First-principles data

trigonal PdPo3Te2 (space group P-3m1, No. 164) | r2SCAN, for the best-conducting or the mean polarisation | lowest plasmon resonance energy (max-conductivity or avg. polarization) 5.34 eV
cubic MgAc2GeO6 (space group Fm-3m, No. 225) | HSE06 | calculated smallest direct gap 5.50 eV
trigonal CdAgTlSe2 (space group P3m1, No. 156) | r2SCAN+rVV10 | calculated E_gap 0.57 eV
monoclinic PaP3 (space group C2/m, No. 12) | r2SCAN | volume per atom 19.2 A^3/atom